{"compound": "α-B", "space_group": "R-3m", "system": "2.5 GPa", "method": "PET-MAD-S 1.6 (machine-learned potential)", "κl,avg (300 K) [W/mK]": 103.6, "κL (⊥ c, 300 K) [W/mK]": 96.73, "κL,c(300 K) [W/mK]": 117.4, "mean phonon thermal conductivity κph at 300 K, excluding phonon-isotope scattering [W/mK]": 118.8, "experiment": "B (phase not stated) at ambient pressure: thermal conductivity = 27 W/(m K) (300 K); B (rhombic) at ambient pressure: thermal conductivity = 27.4 W/(m K) (298 K); B (β, R-3m) at ambient pressure: thermal conductivity = 0.27 W/(cm K) (single crystal, 290 K, averaged over crystal directions)"}
{"compound": "trigonal ordered Mg0.5Zn0.5Se", "space_group": "P3m1", "system": "(0001) in-plane biaxial strain of -1%", "method": "PET-MAD-S 1.6+D3(BJ) (machine-learned potential)", "κl,avg (300 K) [W/mK]": 16.16, "κL (⊥ c, 300 K) [W/mK]": 16.80, "κL,c(300 K) [W/mK]": 14.89, "mean phonon thermal conductivity κph at 300 K, excluding phonon-isotope scattering [W/mK]": 17.40}